Calculated properties

Q: What does r2SCAN+U give for Mn(VO)2(PO4)2 [P21/c, No. 14]?
A: The V quadrupolar coupling magnitude is 8.71 MHz, the highest-frequency V NQR line is 1.85 MHz, the electric field gradient Vzz at P is -1.36 ×10²¹ V/m² and the P quadrupolar asymmetry parameter ηQ is 0.82.